First-principles data

- Ca3Ag2Zn (#65), neutral silver vacancy (VAg), 24-atom cell: r2SCAN D(E) averaged from about 0.4 eV below to about 0.4 eV above EF 0.694 states/eV per atom
- Pt4SSe7 (#156): LDA D(E) averaged from about 0.4 eV below to about 0.4 eV above EF 0.242 states/eV per atom
- Sc3CoAl3Sn2 (P31m), neutral C interstitial, 27-atom cell: r2SCAN+rVV10 D(E) averaged from about 0.4 eV below to about 0.4 eV above EF 0.408 states/eV per atom
- SrSn4 (1 1 0) (#63), 13.7 Å film: PBEsol D(E) averaged from about 0.2 eV below to about 0.2 eV above EF 0.478 states/eV per atom
- In2Ga2AlAs5 (1 0 0) (#119), 6.2 Å film: PBEsol conduction band minimum below the vacuum level 4.8 eV
- matlockite-type BaFI (1 0 0), 9.2 Å film: HSE06@PBE theoretical band-gap energy 4.6 eV
- IrSF (#156), ultrathin sheet, 2 layers: rVV10 (remark: doubtful) conduction band minimum below the vacuum level 4.1 eV
- Zr2IrP (P21/m), (010) surface, 5.7 Å film: r2SCAN theoretical band-gap energy 0.0 eV